{"formula": "TaCo6Cu", "sg": "P4/mmm", "case": "+3% uniaxial strain along [001]", "xc": "rMS-RPBEl", "magnetic moment [μ_B/atom]": 0.94}
{"formula": "Fe3Pt2Ni", "sg": "C2/m, #12", "case": "at 3 GPa", "xc": "r2SCAN", "magnetic moment [μ_B/atom]": 1.74}
{"formula": "Mn2Pd3Ni3", "sg": "Pmmm", "xc": "GAM", "magnetic moment [μ_B/atom]": 1.36}
{"formula": "CrZn12", "sg": "Im-3, #204", "case": "in the unit cell of CrAl12", "xc": "LDA", "magnetic moment [μ_B/atom]": 0.21}
{"formula": "Mo5Mn3", "sg": "P4/mmm, #123", "xc": "PBEsol", "magnetic moment [μ_B/atom]": 0.37}
{"formula": "ZrNi8", "sg": "I4/mmm, #139", "case": "ferromagnetic order", "xc": "r2SCAN", "magnetic moment [μ_B/atom]": 0.36}
{"formula": "Ag2MnSiS4", "sg": "I-42m", "case": "spins parallel", "xc": "r2SCAN", "magnetic moment [μ_B/atom]": 0.62}
{"formula": "Rb3CrO4", "sg": "I-42m, #121", "case": "in the unit cell of K3CrO4", "xc": "HSE06", "magnetic moment [μ_B/atom]": 0.12}
{"formula": "MoCo", "sg": "Pm-3m, #221", "case": "in the unit cell of TiCo", "xc": "WC", "magnetic moment [μ_B/atom]": 0.99}
{"formula": "NaSr2Fe2N3", "sg": "C2/c, #15", "xc": "mBJ", "magnetic moment [μ_B/atom]": 0.00}
{"formula": "Ru5Rh3", "sg": "Im-3m, #229", "xc": "HSE06", "magnetic moment [μ_B/atom]": 1.97}
{"formula": "Zn2MnO3", "sg": "P-3m1, #164", "xc": "PBEsol", "magnetic moment [μ_B/atom]": 0.83}